First-principles data

formula, system, method, remark, result
monoclinic ZrO₂, "C_O, charge +2, spin 1, on the O site with 3 Zr at a mean 2.09 Å, about C1 symmetry, nucleus: O with 4 Zr at 2.15 to 2.28 Å, 2.67 Å from the atom with the most spin", HSE06, this charge is never the stable one; the ground state is unsure, principal component of A(¹⁷O) with the smallest absolute value -3.88 MHz; ¹⁷O principal hyperfine coupling constant (middle by magnitude) -4.83 MHz; ¹⁷O HFC principal value Aii (greatest in magnitude) -11.7 MHz; core-polarisation term of the isotropic ¹⁷O HFCC 1.98 MHz
the reaction CH3C(C)C(CH2)O* → CH3C(C)C(CH)O* + H* on Ru(0001), -, rev-vdW-DF2, not checked against measurements, ΔrE for separately adsorbed species 0.04 eV